Calculated properties

- CO adsorbed on Ni/Si-terminated NiSi(111): r2SCAN+rVV10//rev-vdW-DF2 (remark: the same calculation in rev-vdW-DF2 missed its lab check on binding energies) free energy of adsorption with harmonic vibrational contributions at 200 °C and 10 Pa 0.09 eV, free energy of adsorption with harmonic vibrational contributions at 300 °C and 10 Pa 0.33 eV, free energy of adsorption with harmonic vibrational contributions at 400 °C and 10 Pa 0.56 eV
- SiCl₃I(ads) on CoSi(100) with Co/Si termination: rev-vdW-DF2 (remark: this method missed its lab check on binding energies) free energy of adsorption with harmonic vibrational contributions at 200 °C and 10 Pa 0.27 eV, free energy of adsorption with harmonic vibrational contributions at 300 °C and 10 Pa 0.52 eV, free energy of adsorption with harmonic vibrational contributions at 400 °C and 10 Pa 0.77 eV
- HF adsorbed on Si-terminated C54-TiSi2(111): RPBE//rev-vdW-DF2 (remark: the same calculation in rev-vdW-DF2 missed its lab check on binding energies) free energy of adsorption with harmonic vibrational contributions at 200 °C and 10 Pa 0.87 eV, free energy of adsorption with harmonic vibrational contributions at 300 °C and 10 Pa 1.05 eV, free energy of adsorption with harmonic vibrational contributions at 400 °C and 10 Pa 1.23 eV
- Ir(Me-amd)(CO)2 adsorbed on Ir(111), Me-amd: N,N'-dimethylacetamidinate: rev-vdW-DF2 (remark: this method missed its lab check on binding energies) free energy of adsorption with harmonic vibrational contributions at 200 °C and 10 Pa -1.91 eV, free energy of adsorption with harmonic vibrational contributions at 300 °C and 10 Pa -1.60 eV, free energy of adsorption with harmonic vibrational contributions at 400 °C and 10 Pa -1.30 eV
- Al(acac)(CH₃)₂ adspecies on the (111) surface of Al/Sc-terminated Al₃Sc, acac: acetylacetonate: optB88-vdW//rev-vdW-DF2 (remark: the same calculation in rev-vdW-DF2 missed its lab check on binding energies) free energy of adsorption with harmonic vibrational contributions at 200 °C and 10 Pa -0.11 eV, free energy of adsorption with harmonic vibrational contributions at 300 °C and 10 Pa 0.22 eV, free energy of adsorption with harmonic vibrational contributions at 400 °C and 10 Pa 0.54 eV
- EtCpH/Ni(111), EtCpH: 1-ethylcyclopentadiene: optB88-vdW//rev-vdW-DF2 (remark: the same calculation in rev-vdW-DF2 missed its lab check on binding energies) free energy of adsorption with harmonic vibrational contributions at 200 °C and 10 Pa -0.37 eV, free energy of adsorption with harmonic vibrational contributions at 300 °C and 10 Pa -0.08 eV, free energy of adsorption with harmonic vibrational contributions at 400 °C and 10 Pa 0.20 eV
- CH₃CHNH on the (111) surface of rhodium: r2SCAN+rVV10//rev-vdW-DF2 (remark: the same calculation in rev-vdW-DF2 missed its lab check on binding energies; the slab's lower magnetic state isn't used) free energy of adsorption with harmonic vibrational contributions at 200 °C and 10 Pa -0.52 eV, free energy of adsorption with harmonic vibrational contributions at 300 °C and 10 Pa -0.24 eV, free energy of adsorption with harmonic vibrational contributions at 400 °C and 10 Pa 0.03 eV
- SiHCl3 adsorbed on Mo/Si-terminated tetragonal MoSi2(110): RPBE//rev-vdW-DF2 (remark: the same calculation in rev-vdW-DF2 missed its lab check on binding energies) free energy of adsorption with harmonic vibrational contributions at 200 °C and 10 Pa 0.56 eV, free energy of adsorption with harmonic vibrational contributions at 300 °C and 10 Pa 0.81 eV, free energy of adsorption with harmonic vibrational contributions at 400 °C and 10 Pa 1.06 eV
- SiH₃N(C(CH₃)(NCH₃))(CH₃) adsorbed on Si-terminated NiSi₂(111): optB88-vdW//rev-vdW-DF2 (remark: the same calculation in rev-vdW-DF2 missed its lab check on binding energies) free energy of adsorption with harmonic vibrational contributions at 200 °C and 10 Pa 0.32 eV, free energy of adsorption with harmonic vibrational contributions at 300 °C and 10 Pa 0.62 eV, free energy of adsorption with harmonic vibrational contributions at 400 °C and 10 Pa 0.92 eV
- AlH2I adsorbed on Al/Rh-terminated RhAl(110): RPBE//rev-vdW-DF2 (remark: the same calculation in rev-vdW-DF2 missed its lab check on binding energies; a bond is so stretched that an adsorbate may be little more than its pieces; some starts fell apart, so it may be short-lived) free energy of adsorption with harmonic vibrational contributions at 200 °C and 10 Pa -1.38 eV, free energy of adsorption with harmonic vibrational contributions at 300 °C and 10 Pa -1.14 eV, free energy of adsorption with harmonic vibrational contributions at 400 °C and 10 Pa -0.89 eV
- AlH₂I on the (111) surface of copper: RPBE//rev-vdW-DF2 (remark: the same calculation in rev-vdW-DF2 missed its lab check on binding energies) free energy of adsorption with harmonic vibrational contributions at 200 °C and 10 Pa 0.24 eV, free energy of adsorption with harmonic vibrational contributions at 300 °C and 10 Pa 0.49 eV, free energy of adsorption with harmonic vibrational contributions at 400 °C and 10 Pa 0.74 eV
- SiH₃Cl on the (321) surface of molybdenum: r2SCAN+rVV10//rev-vdW-DF2 (remark: the same calculation in rev-vdW-DF2 missed its lab check on binding energies; some starts fell apart, so it may be short-lived) free energy of adsorption with harmonic vibrational contributions at 200 °C and 10 Pa -1.41 eV, free energy of adsorption with harmonic vibrational contributions at 300 °C and 10 Pa -1.16 eV, free energy of adsorption with harmonic vibrational contributions at 400 °C and 10 Pa -0.92 eV
- HCN on the (10-15) surface of ruthenium: rev-vdW-DF2 (remark: this method missed its lab check on binding energies) free energy of adsorption with harmonic vibrational contributions at 200 °C and 10 Pa -1.43 eV, free energy of adsorption with harmonic vibrational contributions at 300 °C and 10 Pa -1.17 eV, free energy of adsorption with harmonic vibrational contributions at 400 °C and 10 Pa -0.91 eV
- NiAl(110) slab, Al/Ni-terminated, with adsorbed atomic F: r2SCAN+rVV10//rev-vdW-DF2 (remark: the same calculation in rev-vdW-DF2 missed its lab check on binding energies) free energy of adsorption with harmonic vibrational contributions at 200 °C and 10 Pa -3.70 eV, free energy of adsorption with harmonic vibrational contributions at 300 °C and 10 Pa -3.51 eV, free energy of adsorption with harmonic vibrational contributions at 400 °C and 10 Pa -3.31 eV
- C₆H₆ on CsCl-structured RuSi(110), mixed Ru/Si termination: r2SCAN+rVV10//rev-vdW-DF2 (remark: the same calculation in rev-vdW-DF2 missed its lab check on binding energies) free energy of adsorption with harmonic vibrational contributions at 200 °C and 10 Pa 0.42 eV, free energy of adsorption with harmonic vibrational contributions at 300 °C and 10 Pa 0.68 eV, free energy of adsorption with harmonic vibrational contributions at 400 °C and 10 Pa 0.92 eV
- SiBr₃Cl/NbSi₂(10-12) (Si-terminated): optB88-vdW//rev-vdW-DF2 (remark: the same calculation in rev-vdW-DF2 missed its lab check on binding energies) free energy of adsorption with harmonic vibrational contributions at 200 °C and 10 Pa 0.69 eV, free energy of adsorption with harmonic vibrational contributions at 300 °C and 10 Pa 0.95 eV, free energy of adsorption with harmonic vibrational contributions at 400 °C and 10 Pa 1.20 eV